First-principles data

r²SCAN on HSE06 geometries predicts that a Cr substitutional on Al in wurtzite aluminum nitride (space group P63mc, No. 186) (charge -1, spin 2, about C3v symmetry, nucleus: Al with 4 N at 1.85 to 1.91 Å, 3.08 Å from the atom with the most spin, mean of 3 alike) has a ²⁷Al quadrupolar coupling constant of -1.89 MHz and a net spin within the atom's Voronoi cell of 0.004 electrons.
DFT-HSE06 gives a Si substitutional on Al in θ-aluminum oxide (space group C2/m, No. 12) (charge 0, spin 1/2, on the Al site with 4 O at a mean 1.77 Å, about C1 symmetry, nucleus: Al with 4 O at 1.77 to 1.83 Å, 2.56 Å from the atom with the most spin) (remark: this charge is never the stable one) a ²⁷Al quadrupolar coupling constant of 5.90 MHz, a η_EFG of 0.64, a net spin within the atom's Voronoi cell of 0.167 electrons, a site-projected net spin of s character (PAW sphere) of 0.016 electrons, a p-orbital spin population in the atom's PAW sphere of 0.030 electrons and a d-projected spin magnetization within the atom's PAW sphere of 0.018 electrons.
r²SCAN on HSE06 geometries gives a defect pair of an Al substitutional on Zr and a Si substitutional on Hf in ordered Hf0.5Zr0.5O2 (space group Pc, No. 7) (polar orthorhombic phase, Hf and Zr in alternate (001) planes, charge 0, spin 1/2, about C1 symmetry, nucleus: Al with 6 O at 1.91 to 2.12 Å, part of the defect, 4.34 Å from the atom with the most spin) (remark: a lower, rearranged state exists) a ²⁷Al quadrupolar coupling constant of 3.14 MHz and a net spin within the atom's Voronoi cell of 0.000 electrons.
DFT-HSE06 gives Al on Hf's site next to In on Hf's site in monoclinic HfO2 (space group P21/c) (charge -1, spin 1/2, about C1 symmetry, nucleus: Al with 6 O at 1.84 to 2.18 Å, part of the defect, 1.87 Å from the atom with the most spin) (remark: this charge is never the stable one) a ²⁷Al quadrupolar coupling constant of -4.36 MHz, a η_EFG of 0.27, a net spin within the atom's Voronoi cell of -0.005 electrons, a site-projected net spin of s character (PAW sphere) of -0.002 electrons, a p-orbital spin population in the atom's PAW sphere of -0.003 electrons and a d-projected spin magnetization within the atom's PAW sphere of -0.001 electrons.
PBEsol on HSE06 geometries gives a defect pair of an Al substitutional on Zr and a Ge substitutional on Zr in monoclinic zirconium dioxide (charge 0, spin 1/2, about C1 symmetry, nucleus: Al with 6 O at 1.88 to 2.01 Å, part of the defect, 1.93 Å from the atom with the most spin) (remark: a lower, rearranged state exists) a ²⁷Al quadrupolar coupling constant of 3.62 MHz and a net spin within the atom's Voronoi cell of -0.006 electrons.